First-principles data

When AlCl3 adsorbed on a full inhibitor layer of aniline (bound by aniline → C6H6N* + ½ H2; 2.0 per nm²), less one molecule per cell, on clean W(110) surface (1.48 nm² cell, gas at 10 Pa) is calculated with transition-state theory on optB88-vdW//r2SCAN+rVV10 (remark: not checked against measurements; with estimated vibrations), the log10 of the equilibrium fractional coverage by the intact molecule at 250 °C, ignoring reactions is 0.0.

We ran transition-state theory on optB88-vdW//r2SCAN+rVV10 on MoO2Cl2 adsorbed on a full inhibitor layer of CF3COOH (bound by CF3COOH + OH* → C2O2F3* + H2O; 3.4 per nm²) on OH-terminated amorphous SiO<sub>2</sub> (4.1 OH nm⁻²) (1.45 nm² cell, gas at 10 Pa) (remark: not checked against measurements; one patch of a glass that a learned potential made; the slab has a lower form; with estimated vibrations) and found that its log10 of the equilibrium fractional coverage by the intact molecule at 400 °C, ignoring reactions is -9.4.

When H2O adsorbed on a full inhibitor layer of bis(dimethylamino)dimethylsilane (bound by SiMe2(NMe2)2 + H* → SiC4H12N* + C2H7N; 1.8 per nm²) on OH-terminated amorphous Al<sub>2</sub>O<sub>3</sub> (7.2 OH nm⁻²) (1.11 nm² cell, gas at 10 Pa) is calculated with transition-state theory on optB88-vdW//r2SCAN+rVV10 (remark: r2SCAN+rVV10 missed its lab check on layers' densities and losses; one patch of a glass that a learned potential made; the slab has a lower form), the log10 of the equilibrium fractional coverage by the intact molecule at 250 °C, ignoring reactions is -5.8.

When tricarbonyl(cycloheptatriene)molybdenum adsorbed on a full inhibitor layer of butanal (bound by butanal → C4H7O* + ½ H2; 5.6 per nm²), less one molecule per cell, on bare TiN(100) (1.78 nm² cell, gas at 10 Pa) is calculated with transition-state theory on rev-vdW-DF2//r2SCAN+rVV10 (remark: not checked against measurements; its electronic state is in doubt; with estimated vibrations), the log10 of the equilibrium fractional coverage by the intact molecule at 250 °C, ignoring reactions is -10.2.

We ran transition-state theory on ωB97M-V//r2SCAN+rVV10 on tricarbonyl(trimethylenemethane)ruthenium adsorbed on a full inhibitor layer of 3-hexyne (bound by hexyne + H* → C6H11*; 2.5 per nm²) on OH-terminated amorphous HfO<sub>2</sub> (6.7 OH nm⁻²) (1.19 nm² cell, gas at 10 Pa) (remark: not checked against measurements; one patch of a glass that a learned potential made; with estimated vibrations) and found that its log10 of the equilibrium fractional coverage by the intact molecule at 250 °C, ignoring reactions is -8.4.

We ran transition-state theory on rev-vdW-DF2//r2SCAN+rVV10 on MoO2Cl2 adsorbed on a full inhibitor layer of ethanol (bound by EtOH → C2H5O* + ½ H2; 4.7 per nm²) on clean Cu(111) surface (1.48 nm² cell, gas at 10 Pa) (remark: not checked against measurements; the inhibitors move aside, over an unknown barrier; with estimated vibrations) and found that its log10 of the equilibrium fractional coverage by the intact molecule at 400 °C, ignoring reactions is -3.5.

When butanethiol adsorbed on bare Ru(10-10) (0.92 nm² cell, gas at 10 Pa) is calculated with transition-state theory on r2SCAN+rVV10 (remark: r2SCAN+rVV10's magnetism here may be an artefact), the log10 of the equilibrium fractional coverage by the intact molecule at 250 °C, ignoring reactions is 0.0.

We ran transition-state theory on rev-vdW-DF2//r2SCAN+rVV10 on chlorotrimethylsilane adsorbed on a-Si<sub>3</sub>N<sub>4</sub> with an areal density of 4.3 per nm² for NH<sub>2</sub> and 4.3 per nm² for NH (1.16 nm² cell, gas at 10 Pa) (remark: not checked against measurements; one patch of a glass that a learned potential made; the slab has a lower form) and found that its log10 of the equilibrium fractional coverage by the intact molecule at 250 °C, ignoring reactions is -7.8.

When HfCl4 adsorbed on a full inhibitor layer of bis(dimethylamino)dimethylsilane (bound by SiMe2(NMe2)2 + 2 H* → SiC4H13N* + C2H7N; 2.0 per nm²), less one molecule per cell, on amorphous WO3 with 4.1 OH per nm² (a model of tungsten's native oxide) (1.46 nm² cell, gas at 10 Pa) is calculated with transition-state theory on rev-vdW-DF2//r2SCAN+rVV10 (remark: not checked against measurements; one patch of a glass that a learned potential made; with estimated vibrations), the log10 of the equilibrium fractional coverage by the intact molecule at 250 °C, ignoring reactions is 0.0.

We ran transition-state theory on r2SCAN+rVV10 on tricarbonyl(trimethylenemethane)ruthenium adsorbed on a full inhibitor layer of butanethiol (bound by BuSH → C4H9S* + ½ H2; 5.4 per nm²), less one molecule per cell, on clean Pt(111) surface (1.67 nm² cell, gas at 10 Pa) (remark: not checked against measurements; with estimated vibrations) and found that its log10 of the equilibrium fractional coverage by the intact molecule at 250 °C, ignoring reactions is -9.0.

We ran transition-state theory on HSE06-D3(BJ)//r2SCAN+rVV10 on H2O adsorbed on a full inhibitor layer of 3-hexyne (bound by hexyne + H* → C6H11*; 2.8 per nm²) on native copper oxide modeled as Cu<sub>2</sub>O(100) with 5.6 bridging OH nm⁻² (1.43 nm² cell, gas at 10 Pa) (remark: r2SCAN+rVV10 missed its lab check on layers' densities and losses) and found that its log10 of the equilibrium fractional coverage by the intact molecule at 250 °C, ignoring reactions is -7.5.

We ran transition-state theory on rev-vdW-DF2//r2SCAN+rVV10 on H2 adsorbed on hydroxylated monoclinic ZrO2(-111), with 4.5 bridging OH per nm², carrying the product of MoCl5 → MoCl4* + Cl* (1.33 nm² cell, gas at 10 Pa) (remark: not checked against measurements; the precursor's own reaction is doubtful; the reference surface relaxed to a lower form) and found that its log10 of the equilibrium fractional coverage by the intact molecule at 250 °C, ignoring reactions is -8.0.

When Mo(CO)6 adsorbed on OH-terminated amorphous Ta<sub>2</sub>O<sub>5</sub> (4.7 OH nm⁻²) (1.27 nm² cell, gas at 10 Pa) is calculated with transition-state theory on optB88-vdW//r2SCAN+rVV10 (remark: not checked against measurements; one patch of a glass that a learned potential made; the slab has a lower form), the log10 of the equilibrium fractional coverage by the intact molecule at 250 °C, ignoring reactions is -5.4.

We ran transition-state theory on optB88-vdW//r2SCAN+rVV10 on MoO2Cl2 adsorbed on a full inhibitor layer of 3-hexyne (bound by hexyne + H* → C6H11*; 2.7 per nm²) on OH-terminated amorphous TiO<sub>2</sub> (4.1 OH nm⁻²) (1.46 nm² cell, gas at 10 Pa) (remark: not checked against measurements; one patch of a glass that a learned potential made; with estimated vibrations) and found that its log10 of the equilibrium fractional coverage by the intact molecule at 400 °C, ignoring reactions is -8.2.

When (benzene)(1,3-cyclohexadiene)ruthenium adsorbed on AlN(0001) with 0.75 ML NH<sub>2</sub> + 0.25 ML NH<sub>3</sub> on the surface Al atoms (1.00 nm² cell, gas at 10 Pa) is calculated with transition-state theory on ωB97M-V//r2SCAN+rVV10 (remark: not checked against measurements; the polar slab has an unscreened field), the log10 of the equilibrium fractional coverage by the intact molecule at 250 °C, ignoring reactions is -7.0.

We ran transition-state theory on optB88-vdW//r2SCAN+rVV10 on MoOCl4 adsorbed on bare Pnma-NiSi(010) (b < a, c) (1.13 nm² cell, gas at 10 Pa) (remark: not checked against measurements; the slab has a lower form) and found that its log10 of the equilibrium fractional coverage by the intact molecule at 250 °C, ignoring reactions is 0.0.